Simulation summary

Task: estimate the PBE result for MgCoO2 (Cm) (+1% biaxial strain in the (100) plane, other dimensions held).
Answer: avg. NN distance rNN 1.969 Å, minimum first-shell coordination distance d_min of Co 1.962 Å and maximum distance from Co to its first-shell neighbors 2.017 Å

Task: estimate the PBEsol result for TaCr3Si4 (R3) (+3% uniaxial strain along [0001], other dimensions held).
Answer: avg. NN distance rNN 2.357 Å, minimum first-shell coordination distance d_min of Si 2.309 Å and maximum distance from Si to its first-shell neighbors 3.080 Å